Simulation summary

At the rev-vdW-DF2 level, an ordered monolayer of the phosphonic acid C11H23O3P (R-PO(OH)2 → RPO3H* + ½ H2, R = undec-10-enyl) on bare Cu(111) (3.64 molecules per nm², 1 per cell) (remark: this kind of calculation missed its lab check; such changes were mostly too negative) shows a change in work function on coating of -0.72 eV.